DFT results

At the RPBE + a wind-force scattering model level, the migration of a substitutional Ni impurity atom into a neighboring V_Ta in Ta (Im-3m) (2.86 Å jump with fractional vector 0.5, 0.5, 0.5) (remark: the same calculation in r2SCAN missed its lab check; its sign is often wrong in transition metals) shows a K (= Z*w·ρ, j ∥ jump direction, negative along the electron flow) of 68 μΩ cm.

According to PBEsol + a wind-force scattering model, the migration of a lattice W atom into a neighboring V_W site in W₅Si₃ (I4/mcm) (2.73 Å jump with fractional vector -0.2, 0.2, 0, from the 16k W site to an equivalent one) (remark: the same calculation in r2SCAN missed its lab check; the calculated sign isn't robust; its sign is often wrong in transition metals) has a K (= Z*w·ρ, j ∥ jump direction, negative along the electron flow) of -102 μΩ cm.

At the PBEsol + a wind-force scattering model level, the migration of a lattice Ni atom into a neighboring V_Ni site in NiSi (Pnma) (2.64 Å jump with fractional vector -0.5, 0, 0.12) (remark: the same calculation in r2SCAN missed its lab check; its sign is often wrong in transition metals) shows a K (= Z*w·ρ, j ∥ jump direction, negative along the electron flow) of -204 μΩ cm.

At the RPBE + a wind-force scattering model level, the migration of a substitutional Ru impurity atom into a neighboring V_Al in Al (Fm-3m) (2.83 Å jump with fractional vector 0, 0.5, 0.5) (remark: the same calculation in r2SCAN missed its lab check) shows a K (= Z*w·ρ, j ∥ jump direction, negative along the electron flow) of -923 μΩ cm.

At the PBEsol + a wind-force scattering model level, the migration of a substitutional In impurity atom into a neighboring V_Au in Au (Fm-3m) (2.92 Å jump with fractional vector 0, 0.5, 0.5) (remark: the same calculation in r2SCAN missed its lab check) shows a K (= Z*w·ρ, j ∥ jump direction, negative along the electron flow) of -114 μΩ cm.

At the r2SCAN + a wind-force scattering model level, the migration of a lattice Si atom into a neighboring V_Si site in ZrSi (Cmcm) (3.77 Å jump with fractional vector -1, 0, 0) (remark: this method missed its lab check; its sign is often wrong in transition metals) shows a K (= Z*w·ρ, j ∥ jump direction, negative along the electron flow) of 63 μΩ cm.

At the PBEsol + a wind-force scattering model level, the migration of a substitutional W impurity atom into a neighboring V_Ru in Ru (P6₃/mmc) (2.64 Å jump with fractional vector 0.33, 0.67, 0.5) (remark: the same calculation in r2SCAN missed its lab check; its sign is often wrong in transition metals) shows a K (= Z*w·ρ, j ∥ jump direction, negative along the electron flow) of 139 μΩ cm.

At the PBEsol + a wind-force scattering model level, the migration of a substitutional W impurity atom into a neighboring V_Ir in Ir (Fm-3m) (2.72 Å jump with fractional vector 0, 0.5, 0.5) (remark: the same calculation in r2SCAN missed its lab check; its sign is often wrong in transition metals) shows a K (= Z*w·ρ, j ∥ jump direction, negative along the electron flow) of 163 μΩ cm.

According to r2SCAN + a wind-force scattering model, the jump of one host Al atom into a neighboring Al vacancy in Ni2Al3 (P-3m1) (2.73 Å jump with fractional vector 0.33, 0.67, -0.3, from the 2d Al site to an equivalent one) (remark: this method missed its lab check; its sign is often wrong in transition metals) has a K (= Z*w·ρ, j ∥ jump direction, negative along the electron flow) of -143 μΩ cm, an electron-wind coefficient K = Z*_wind ρ for current along c (negative for a push along the electron flow) of -192 μΩ cm and an electron-wind parameter K, effective wind charge number multiplied by resistivity, current in the basal plane perpendicular to c (negative sign: push along the electron flow) of -123 μΩ cm.

At the r2SCAN + a wind-force scattering model level, the migration of a lattice Al atom into a neighboring V_Al site in AlPd (P2₁3) (3.01 Å jump with fractional vector -0.19, 0.31, 0.5) (remark: this method missed its lab check; its sign is often wrong in transition metals) shows a K (= Z*w·ρ, j ∥ jump direction, negative along the electron flow) of -89 μΩ cm.

At the PBEsol + a wind-force scattering model level, the migration of a lattice Zr atom into a neighboring V_Zr site in ZrAl₃ (I4/mmm) (4.09 Å jump with fractional vector 0, 0, -0.24, D023 structure) (remark: the same calculation in r2SCAN missed its lab check; may depend on the cell's size; the crystal distorts easily, so it may depend on the cell; another atom leaves its site on the way; its sign is often wrong in transition metals) shows a K (= Z*w·ρ, j ∥ jump direction, negative along the electron flow) of -313 μΩ cm.

At the RPBE + a wind-force scattering model level, the jump of one host Pd atom into a neighboring Pd vacancy in Pd2Al3 (P-3m1) (4.3 Å jump with fractional vector 0.33, 0.67, 0.69) (remark: the same calculation in r2SCAN missed its lab check; its sign is often wrong in transition metals; the jump passes through an intermediate minimum) shows a K (= Z*w·ρ, j ∥ jump direction, negative along the electron flow) of -233 μΩ cm.

At the RPBE + a wind-force scattering model level, the migration of a lattice Ag atom into a neighboring V_Ag site in Ag (Fm-3m) (2.9 Å jump with fractional vector 0, 0.5, 0.5) (remark: the same calculation in r2SCAN missed its lab check) shows a K (= Z*w·ρ, j ∥ jump direction, negative along the electron flow) of -63 μΩ cm.

At the LAK + a wind-force scattering model level, the jump of one solute Re atom into a neighboring Nb vacancy in Nb (Im-3m) (2.86 Å jump with fractional vector 0.5, 0.5, 0.5) (remark: the same calculation in r2SCAN missed its lab check; its sign is often wrong in transition metals) shows a K (= Z*w·ρ, j ∥ jump direction, negative along the electron flow) of 118 μΩ cm.

According to PBEsol + a wind-force scattering model, the migration of a lattice Ni atom into a neighboring V_Ni site in Ni₂Si (Pnma) (2.54 Å jump with fractional vector -0.29, -0.5, 0.15, from the 4c Ni site whose nearest neighbor is Si at 2.32 Å to the 4c Ni site whose nearest neighbor is Si at 2.29 Å) (remark: the same calculation in r2SCAN missed its lab check; its sign is often wrong in transition metals) has a K (= Z*w·ρ, j ∥ jump direction, negative along the electron flow) of -138 μΩ cm.

At the r2SCAN + a wind-force scattering model level, the migration of a substitutional Pt impurity atom into a neighboring V_Rh in Rh (Fm-3m) (2.69 Å jump with fractional vector 0, 0.5, 0.5) (remark: this method missed its lab check; the calculated sign isn't robust; its sign is often wrong in transition metals) shows a K (= Z*w·ρ, j ∥ jump direction, negative along the electron flow) of -19 μΩ cm.